DFT results

Crystal & Space group & System & Functional & Remark & Result \\
\hline
Al$_{4}$Hf$_{2}$ZrC$_{6}$ & R3m, no. 160 & - & hybrid DFT (HSE06) & - & electronic density of states near the Fermi level (within about 0.4 eV) 0.090 states/eV per atom \\
YScPt$_{4}$Al$_{2}$ & P$\bar{6}$m2, no. 187 & neutral vacancy on the Al sublattice (VAl), 32-atom cell & HSE03 & - & electronic density of states near the Fermi level (within about 0.4 eV) 0.432 states/eV per atom \\
Sr2Ca6IrPd & Fm-3m & neutral Ir-on-Ca antisite, 40-atom cell & HLE17 & - & electronic density of states near the Fermi level (within about 0.4 eV) 0.776 states/eV per atom \\
TaSn$_{4}$S$_{7}$Se$_{3}$ & P3m1, no. 156 & - & r²SCAN+SOC & - & electronic density of states near the Fermi level (within about 0.4 eV) 0.170 states/eV per atom \\
Cr$_{2}$MoCo$_{5}$ & Cmmm, no. 65 & - & DFT (r2SCAN) & - & electronic density of states near the Fermi level (within about 0.4 eV) 1.202 states/eV per atom; G$_{VRH}$ 134.6 GPa; Hill-averaged Young's modulus 348.3 GPa; Poisson's ratio (Voigt–Reuss–Hill average) 0.294; isotropic aggregate V$_{P}$ 7.021 km/s; S-wave velocity of the polycrystalline material 3.793 km/s \\
Co$_{3}$Si & P6$_{3}$/mmc, no. 194 & - & AM05 & - & electronic density of states near the Fermi level (within about 0.4 eV) 1.387 states/eV per atom \\
ScZrN$_{2}$ & P4/mmm, no. 123 & - & hybrid DFT (HSE06) & doubtful & electronic density of states near the Fermi level (within about 0.4 eV) 0.194 states/eV per atom \\
Mg$_{2}$Cu$_{3}$Zn & P6$_{3}$/mmc, no. 194 & neutral Zn antisite on the Cu site (ZnCu), 36-atom cell & SG4 & - & electronic density of states near the Fermi level (within about 0.4 eV) 0.335 states/eV per atom \\
Sc$_{2}$RuNi & Fm$\bar{3}$m, no. 225 & Lu substituting for Sc (LuSc), 1 in 16 & r²SCAN+SOC & - & electronic density of states near the Fermi level (within about 0.4 eV) 0.420 states/eV per atom \\
La$_{8}$Ge$_{5}$Te & I$\bar{4}$, no. 82 & neutral vacancy on the La sublattice (VLa) (9-fold site), 28-atom cell & rMS-RPBEl & - & electronic density of states near the Fermi level (within about 0.4 eV) 0.559 states/eV per atom \\
Ba$_{3}$Al$_{5}$ & P6$_{3}$/mmc, no. 194 & - & DFT-PBEsol & - & electronic density of states near the Fermi level (within about 0.4 eV) 0.498 states/eV per atom \\
WMoRh$_{2}$Co$_{4}$ & Amm2, no. 38 & - & r²SCAN+rVV10 & - & electronic density of states near the Fermi level (within about 0.4 eV) 0.636 states/eV per atom; electron spin polarization in an energy window around E$_{F}$ -4.07 %; largest atomic spin magnetic moment 1.264 μB \\